DFT results

At the scalar-relativistic r²SCAN level, an isolated neutral Si–Zr atom pair (lowest electronic state found, interaction energy divided by the bare nuclear Coulomb repulsion) (remark: not checked against measurements; r2SCAN's free Zr atom has a configuration that isn't the lowest in CCSD(T)) shows a screening function at an interatomic distance of 1.5 Å of 0.00209, a screening function at an interatomic distance of 1.6 Å of 0.00127, a screening function at an interatomic distance of 1.8 Å of 0.000152, a screening function at an interatomic distance of 2 Å of -0.000442 and a screening function at an interatomic distance of 2.2 Å of -0.000697.
According to DD-PBE0, an O vacancy holding one H in amorphous In-Zn oxide (In:Zn = 2:1) (mean over sites) (remark: a learned potential made the glass; not checked against measurements; leaves out sites that trap nothing, so probably too deep for the whole film; some of its traps are shallow in r2SCAN, and may ionise in a larger cell) has a charge-state transition level (+1/-1) under the CBM of -0.81 eV and an EC − ε(+1/-1) after any downhill hop in each charge state of -1.00 eV.
At the r2SCAN level, an O atom (bonded to 2 Ga; 3.03 Å from the defect) at an O vacancy holding two H (charge +2; as one H on metal and a hydroxyl; the missing O was bonded to 4 Ga; nearest metals Ga at 1.8 Å, Ga at 2.1 Å, Ga at 2.2 Å, Ga at 2.4 Å and Ga at 3.3 Å) in amorphous form of Ga2O3 (remark: not checked against measurements; a learned potential made the glass; without the cell's charged background, about 0.2 eV higher per unit of positive charge; with the core hole its sign may differ) shows an initial-state oxygen 1s core-electron binding energy minus its mean value in the film without defects of -0.53 eV and an O 1s BE shift (initial state only, same atom, defective minus pristine) of -0.06 eV.
At the HSE06 on r²SCAN geometries level, an O vacancy holding one H (charge 0; as H on metal; the missing O was bonded to 2 Ga and 2 Zn; nearest metals Zn at 1.9 Å, Zn at 2.0 Å, Ga at 2.4 Å, Ga at 2.4 Å and Zn at 3.1 Å) in amorphous Ga-Zn-O with Ga:Zn = 1:1 (remark: not checked against measurements; a learned potential made the glass; this form is never the stable one in HSE06) shows a root-mean-square width of the entire electron spin resonance spectrum arising from indium, gallium and hydrogen hyperfine interactions of 79.4 mT, an overall ESR hyperfine broadening from In, Ga and H nuclei (standard deviation σ, single dominant nucleus excluded) of 3.0 mT and an unpaired-spin participation ratio relative to the cell size (about 160 atoms) of 0.038.
According to ωB97X-D3(BJ), gaseous HONO⁺ (doublet, cation of: nitrous acid) has a harmonic vibrational frequency of mode 1 of 6 (ascending order) of 645 cm^-1, a harmonic vibrational frequency of mode 2 of 6 (ascending order) of 654 cm^-1, a harmonic vibrational frequency of mode 3 of 6 (ascending order) of 1102 cm^-1, a harmonic vibrational frequency of mode 4 of 6 (ascending order) of 1363 cm^-1, a harmonic vibrational frequency of mode 5 of 6 (ascending order) of 1915 cm^-1 and a harmonic vibrational frequency of mode 6 of 6 (ascending order) of 3547 cm^-1.
At the PBEsol ΔSCF on r²SCAN+rVV10 geometries level, an O atom (in C3H9OSi; bonded to C and Si, and to Al of the surface) of reacted SiMe3(OMe) (split into C3H9OSi (on Al and O) and CH3 (on Al)) on clean α-Al2O3(0001) (adsorbed at a surface density of 0.73 × 10¹⁴ per cm²) (remark: its lab check passed, but had no case like this; other products may be lower) shows a binding energy Eb of the oxygen 1s level with respect to the vacuum level of the surface without adsorbates (calibrated to one measured line) of 538.66 eV and a binding energy offset of the oxygen 1s photoemission peak from the substrate's own peak of 3.20 eV.
According to RPBE//rev-vdW-DF2, *CH3NC(CH3)O → *CH3C(O)NCH2 + *H over Rh(111) (remark: not checked against measurements) has a reaction energy for separately adsorbed reactants and products of 0.13 eV.
At the r²SCAN on r²SCAN+rVV10 geometries level, the adsorbed product of the step O-Zr(C5H5)(NMe2)2* + O3 → O-Zr(NMe2)2(C5H5O3)* (earlier: ZrCp(NMe2)3 binds at O-H and loses NMe2 as HNMe2) on ZrO2(-111) (monoclinic, hydroxylated, bridging OH at 4.5 nm⁻²) (adsorbed at a surface density of 0.75 × 10¹⁴ per cm²) (remark: the product may have lower forms) shows an adsorbate-induced vacuum level shift relative to the adsorbate-free surface of 0.53 eV.